Computed values

| crystal | case | method | remark | adiabatic electron affinity (AEA) for forming the rearranged anion [eV] |
|---|---|---|---|---|
| gaseous CuCp(C2H4) | name: (cyclopentadienyl)(ethylene)copper | r²SCAN-D4//ωB97X-D3(BJ) | not checked against measurements; the ion is at best metastable; a dipole-bound anion wouldn't show in this basis | -0.20 |